Calculated properties

[TPSS] La2Mn2O3Te2 (space group No. 139), (100) in-plane biaxial strain of -0.8%: calculated Eg^dir = 0.648 eV
[HSE06] ordered Cd2PdGa0.5Al0.5 (space group No. 187): calculated band gap = 0.00 eV
[r2SCAN] FeNi2Te4 (space group C2/m), at 5 GPa: cell length a = 12.22 Å, lattice parameter b = 3.847 Å, lattice constant c = 6.540 Å, ρ = 8.556 g/cm^3, average distance from each atom to its closest neighbor = 2.534 Å, shortest Te nearest-neighbour distance = 2.523 Å
[HISS] MgCd2Pd3Zn2 (space group No. 71): N(E) within ~0.4 eV of EF = 0.217 states/eV per atom, energy relative to the composition-weighted average of Mg3Pd3Zn2 and Cd3Pd3Zn2 in their Immm forms = -4.359 meV atom⁻¹
[r²SCAN+rVV10] ordered W0.625Mo0.375 (space group No. 229): average volume per atom = 15.6 A^3/atom
[optPBE-vdW] Ti3TaSn2 (space group P-3m1): average volume per atom = 18.5 A^3/atom
[MS1] hexagonal MoP, shear strain of +2.4% between the [11-20] and [0001] directions: N(E) within ~0.2 eV of EF = 0.370 states/eV per atom, Fermi velocity averaged over the Fermi surface = 6.453 10⁵ m/s, energy relative to the unstrained structure = 4.627 meV atom⁻¹, shear stress τ = 4.332 GPa
[PBEsol] Sn2Se (space group No. 194): average volume per atom = 25.6 A^3/atom